Simulation summary

Within DFT (r2SCAN), YLaO$_{3}$ (No. 11) is found to have an energy relative to the Pnma structure of 80.75 meV/atom. Within RPA@r2SCAN, anatase-type ZrO$_{2}$ is found to have an energy relative to the Pnma structure of -0.43 meV/atom. rutile SnO$_{2}$ (No. 136) was studied in rigid-ion Morse (force field), where its energy relative to the Pnma structure equals -254.6 meV/atom. ScYO$_{3}$ (No. 194) was studied in BLYP, where its energy relative to the Pnma structure equals -16.26 meV/atom. PtHfSi (No. 189) was studied in DFT (LDA), where its energy relative to the Pnma structure equals 60.06 meV/atom. Ca$_{2}$SiO$_{4}$ (No. 15) was studied in DFT (r2SCAN), where its energy relative to the Pnma structure equals 51.64 meV/atom. Within WC, TlAgTe (No. 63) (remark: doubtful: it includes the strain energy of another functional's geometry) is found to have an energy relative to the Pnma structure of 1.86 meV/atom. WP (No. 187) was studied in hybrid DFT (HSE06) (remark: doubtful: it includes the strain energy of another functional's geometry), where its energy relative to the Pnma structure equals -35.93 meV/atom.